Calculated properties

| Compound | Symmetry | Method | Largest local moment [Bohr magnetons] | Magnetisation μ0M [T] | Energy of the lowest non-ferromagnetic order relative to the ferromagnetic state [meV per magnetic atom] |
|---|---|---|---|---|---|
| NaBaFeF5 | #139 | DFT-r2SCAN | 3.46 | 0.00 | -1 |